Calculated properties

The (010) surface of CsS3 in P-1 (9.1 Å film) was studied in hybrid DFT (HSE06), where its E_surf equals 0.07 J/m2.
Au1 Ga1 Te3(010) surface in P-1 (12.8 Å film) was studied in HISS (remark: doubtful: it includes the strain energy of another functional's geometry), where its E_surf equals 0.13 J/m2.
Ru1 Zn1 Zr2(110) surface in P4/mmm (9.2 Å film) was studied in HISS (remark: doubtful: it includes the strain energy of another functional's geometry), where its E_surf equals 2.01 J/m2.
Within DFT (r2SCAN), a (10-10)-oriented surface of magnesium carbodiimide (MgCN2) in R-3m (7.5 Å film) is found to have an E_surf of 1.54 J/m2.
Within DFT (r2SCAN), the (110) surface of PuTe in Fm-3m (6.5 Å film) (remark: doubtful: it includes the strain energy of another functional's geometry) is found to have an E_surf of 0.58 J/m2.
A (010)-oriented surface of potassium tetrafluoromanganate(III) (KMnF4) in P21/c (11.5 Å film) was studied in r2SCAN+rVV10, where its E_surf equals 0.47 J/m2.
Within PET-OMat-S (machine-learned potential), the (10-10) surface of La3FeAl3Si2 in P-62m (18.3 Å film) is found to have an E_surf of 0.92 J/m2.
Within PET-OMat-S (machine-learned potential), the (10-10) surface of MgTiN2 in R-3m (5.2 Å film) is found to have an E_surf of 2.46 J/m2.
Ba3 Ge2 Mg1(100) surface in Ibam (11.5 Å film) was studied in DFT (r2SCAN), where its E_surf equals 0.67 J/m2.
Within DFT (PBEsol), ordered Hg0.5Zn0.5Se(110) surface in I-42d (4.2 Å film) is found to have an E_surf of 0.24 J/m2.
ordered Ga0.8Al0.2P(11-20) surface in R3m (7.7 Å film) was studied in DFT (r2SCAN), where its E_surf equals 0.93 J/m2.
In1 La1 Y2(100) surface in I-4m2 (7.1 Å film) was studied in MACE-MPA-0 (machine-learned potential), where its E_surf equals 0.84 J/m2.